{"compound": "anatase (titanium dioxide)", "system": "Cu on the Ti site, charge +1, spin 2, about Cs symmetry, nucleus: Ti with 6 O at 1.84 to 2.28 Å, 3.32 Å from the atom with the most spin", "method": "hybrid DFT (HSE06)", "remark": "not checked against measurements; a lower, rearranged state exists", "C_Q(⁴⁷Ti) [MHz]": 39.5, "η_EFG": 0.53}